DFT results

| crystal | symmetry | method | largest lasting moment of a d shell in the paramagnet [μB] | largest instantaneous moment of a d shell [μB] | mass enhancement of the quasiparticles |
|---|---|---|---|---|---|
| Co3PtNi3 | P63/m | PBEsol+DMFT | 1.078 | 1.714 | 2.480 |